Calculated properties

* intermediate in the aqueous cleavage of the Si-C bond of Si(OSiH3)(OH)2-CH3 (a cluster model of a low-k organosilicate) by OH⁻, 3 further explicit waters, etchant at 1 mol/L, associative path; at this point: adduct: ωB97M-V/SMD//B3LYP-D4 Wiberg index of the scissile Si–C bond to the leaving group 0.76, net atomic charge of the silicon centre from intrinsic atomic orbitals 1.76 e, IAO-derived partial atomic charge on the C being displaced -0.92 e
* aqueous SiF3-CH2CH2SiH3, before any attack on the bond shown by the dash: ωB97M-V/SMD//B3LYP-D4 Wiberg index of the scissile Si–C bond to the leaving group 0.82, net atomic charge of the silicon centre from intrinsic atomic orbitals 2.04 e, IAO-derived partial atomic charge on the C being displaced -0.77 e, energy of the highest occupied molecular orbital -10.532 eV, lowest unoccupied MO energy (orbital may be spatially diffuse) 0.855 eV
* second transition state in the aqueous cleavage of the Si-C bond of Si(OSiH3)2(OH)-CH3 (a cluster model of a low-k organosilicate) by acid hydrolysis with H3O⁺, 3 further explicit waters, etchant at 1 mol/L, dissociative path; at this point: Si-C forms and H transfer: ωB97M-V/SMD//B3LYP-D4 Wiberg index of the scissile Si–C bond to the leaving group 0.12, net atomic charge of the silicon centre from intrinsic atomic orbitals 1.98 e, IAO-derived partial atomic charge on the C being displaced -0.65 e
* the intermediate in the aqueous cleavage of the Si-C bond of Si(CH2SiH3)F2-CH2SiH3 (a cluster model of SiC or SiCO) by HF2⁻, 3 further explicit waters, etchant at 1 mol/L, associative path; at this point: adduct: ωB97M-V/SMD//B3LYP-D4 Wiberg index of the scissile Si–C bond to the leaving group 0.78, net atomic charge of the silicon centre from intrinsic atomic orbitals 1.78 e, IAO-derived partial atomic charge on the C being displaced -1.10 e
* second transition state in the aqueous cleavage of the Si-C bond of Si(OH)3-CH3 (a cluster model of a low-k organosilicate) by water, 3 further explicit waters, in pure water, associative path; at this point: Si-C breaks and H transfer: ωB97M-V/SMD//B3LYP-D4 Wiberg index of the scissile Si–C bond to the leaving group 0.42, net atomic charge of the silicon centre from intrinsic atomic orbitals 1.82 e, IAO-derived partial atomic charge on the C being displaced -0.90 e
* aqueous-phase Si(OH)₂F-CH₃, reactant state, dash marks the bond to be attacked: ωB97M-V/SMD//B3LYP-D4 Wiberg index of the scissile Si–C bond to the leaving group 0.83, net atomic charge of the silicon centre from intrinsic atomic orbitals 1.91 e, IAO-derived partial atomic charge on the C being displaced -0.95 e, energy of the highest occupied molecular orbital -11.756 eV, lowest unoccupied MO energy (orbital may be spatially diffuse) 0.713 eV
* the second transition state in the aqueous cleavage of the Si-C bond of Si(OH)3-CH2Cl (a cluster model of a low-k film, as made or after a plasma) by HF, 3 further explicit waters, etchant at 1 mol/L, associative path; at this point: Si-C breaks and 2 H transfers: ωB97M-V/SMD//B3LYP-D4 Wiberg index of the scissile Si–C bond to the leaving group 0.15, net atomic charge of the silicon centre from intrinsic atomic orbitals 1.96 e, IAO-derived partial atomic charge on the C being displaced -0.78 e
* transition state in the aqueous cleavage of the Si-C bond of Si(CH3)2(OH)-CH3 (a cluster model of a low-k organosilicate) by F⁻, 3 further explicit waters, etchant at 1 mol/L, direct path with no adduct; at this point: Si-F forms, Si-C breaks and H transfer: ωB97M-V/SMD//B3LYP-D4 Wiberg index of the scissile Si–C bond to the leaving group 0.23, net atomic charge of the silicon centre from intrinsic atomic orbitals 1.69 e, IAO-derived partial atomic charge on the C being displaced -0.99 e, bond order (Wiberg) of the nascent Si–F bond 0.50
* first transition state in the aqueous cleavage of the Si-C bond of Si(OH)3-CH2SiH3 (a cluster model of SiC or SiCO) by F⁻, 6 further explicit waters, etchant at 1 mol/L, associative path; at this point: Si-F forms: ωB97M-V/SMD//B3LYP-D4 Wiberg index of the scissile Si–C bond to the leaving group 0.77, net atomic charge of the silicon centre from intrinsic atomic orbitals 1.80 e, IAO-derived partial atomic charge on the C being displaced -1.12 e, bond order (Wiberg) of the nascent Si–F bond 0.21
* first transition state in the aqueous cleavage of the Si-C bond of Si(OH)3-CH2OH (a cluster model of a low-k film, as made or after a plasma) by water, 3 further explicit waters, in pure water, associative path; at this point: Si-O forms and 2 H transfers: ωB97M-V/SMD//B3LYP-D4 Wiberg index of the scissile Si–C bond to the leaving group 0.71, net atomic charge of the silicon centre from intrinsic atomic orbitals 1.76 e, IAO-derived partial atomic charge on the C being displaced -0.48 e, bond order (Wiberg) of the nascent Si–O bond 0.50
* first transition state in the aqueous oxidation of the Si-C bond of SiF3-CH3 (a cluster model of a low-k organosilicate) by H2SO5, 3 further explicit waters, etchant at 1 mol/L, its parts already together, multistep oxidation; at this point: Si-O forms and H transfer: ωB97M-V/SMD//B3LYP-D4 Wiberg index of the scissile Si–C bond to the leaving group 0.79, net atomic charge of the silicon centre from intrinsic atomic orbitals 1.93 e, IAO-derived partial atomic charge on the C being displaced -0.94 e, bond order (Wiberg) of the nascent Si–O bond 0.37
* second transition state in the aqueous cleavage of the Si-C bond of Si(OH)3-CH3 (a cluster model of a low-k organosilicate) by NH2O⁻, 3 further explicit waters, etchant at 1 mol/L, associative path; at this point: Si-C breaks and H transfer: ωB97M-V/SMD//B3LYP-D4 Wiberg index of the scissile Si–C bond to the leaving group 0.21, net atomic charge of the silicon centre from intrinsic atomic orbitals 1.86 e, IAO-derived partial atomic charge on the C being displaced -1.02 e